With r2SCAN+D3(BJ)-ATM, we obtain for orthorhombic Li$_3$Ti$_3$Ir$_3$SnSi$_2$ (space group Imm2) a mean electronic relative permittivity of 17.01 and a long-wavelength refractive index (mean over directions) of 4.125.
With DFT (r2SCAN), we obtain for Rb4H4TeSSe2 (space group Cm) a hole mass (harmonic mean over directions) of 0.998 m_e.
Calculations on tetragonal TiAuAl$_2$ (space group P4/mmm) with DFT (r2SCAN) yield a lowest optical phonon at the zone centre (negative if imaginary) of 132.8 cm⁻¹.
With DFT-PBEsol, we obtain for rhombohedral Ca$_2$Pd$_3$Sn$_2$ (space group R3m) a density of states within about 0.2 eV of the Fermi level of 0.559 states/eV per atom, a shear modulus (Hill average) of 29.57 GPa, a Young's modulus (Hill average) of 78.78 GPa, an elastic constant C11 of 124.3 GPa, an elastic constant C12 of 72.35 GPa and an elastic constant C13 of 53.99 GPa.
Calculations on tetragonal LiZn$_2$InO$_4$ (space group I$\bar{4}$2m) with MACE-MPA-0 (machine-learned potential) yield an elastic constant C44 of 53.51 GPa and a Poisson's ratio (Hill average) of 0.334.
Calculations on rhombohedral InGa$_2$AlO$_6$ (space group R$\bar{3}$) (+0.75% biaxial strain in the (0001) plane) with r2SCAN+D3(BJ)-ATM yield a lowest optical phonon at the zone centre (negative if imaginary) of 117.3 cm⁻¹, a mean electronic relative permittivity of 3.755, a long-wavelength refractive index (mean over directions) of 1.938 and a birefringence (extraordinary less ordinary index) of -0.162.
Calculations on inverse Heusler Fe2CoSi (space group F-43m) (+1.5% biaxial strain in the (001) plane) with DFT (r2SCAN) yield a lowest optical phonon at the zone centre (negative if imaginary) of 260.8 cm⁻¹.
Calculations on trigonal MgBePH (space group P3m1) with DFT-PBEsol yield a shear modulus (Hill average) of 47.23 GPa, a Young's modulus (Hill average) of 116.5 GPa, an elastic constant C11 of 178.4 GPa, an elastic constant C12 of 70.51 GPa, an elastic constant C13 of 28.45 GPa and an elastic constant C33 of 94.52 GPa.
With vdW-DF-cx, we obtain for tetragonal Ta$_3$Al$_2$ (space group P4/mbm) (remark: doubtful: it includes the strain energy of another functional's geometry) an energy of formation of -0.19 eV/atom.
With HSE03, we obtain for orthorhombic Mo$_5$Pt$_3$ (space group Cmmm) a calculated band gap of 0.00 eV.
Calculations on tetragonal Ba$_2$HfTaO$_6$ (space group P4/mmm) with DFT (r2SCAN) yield a density of 8.580 g/cm³, a mean distance to the nearest neighbour of 2.219 Å, a lattice constant a of 5.846 Å, a lattice constant c of 4.134 Å and a mean distance from the Hf site to its 6 nearest neighbours of 2.092 Å.
With SevenNet-l3i5 (machine-learned potential), we obtain for CuBTeSe (space group Cc) a bulk modulus of 60 GPa.
Calculations on tetragonal Pt$_4$SeS$_3$ (space group I$\bar{4}$2m) with r2SCAN+rVV10 yield a calculated band gap of 0.56 eV.
With PET-OMat-S (machine-learned potential), we obtain for hexagonal MoRu$_2$ (space group P6$_3$/mmc) a volume of 14.4 Å³/atom.
With SOGGA, we obtain for orthorhombic BaCdSn (space group Cmcm) a density of states within about 0.4 eV of the Fermi level of 0.377 states/eV per atom.
With PET-MAD-S 1.6+D3(BJ) (machine-learned potential), we obtain for orthorhombic Al$_2$SnO$_5$ (space group Cmcm) a bulk modulus of 185 GPa.